First-principles data

We ran rev-vdW-DF2 on CH3N(CH3)CH2CH2NCH3* on Ni/Si-terminated NiSi(111) and found that its shortest interfacial N–Si bond, adsorbate N to surface Si is 1.75 angstrom, its longest C-N bond length in the adsorbate is 1.49 angstrom and its adsorbate C–C bond length is 1.54 angstrom.

When SiH3N(CH3)2* on Si-terminated t-MoSi2(112) is calculated with rev-vdW-DF2, the shortest interfacial N–Si bond, adsorbate N to surface Si is 2.02 angstrom, the longest C-N bond length in the adsorbate is 1.50 angstrom, the internal N-Si bond length of the adsorbate is 1.84 angstrom and the longest Si-H bond length in the adsorbate is 1.50 angstrom.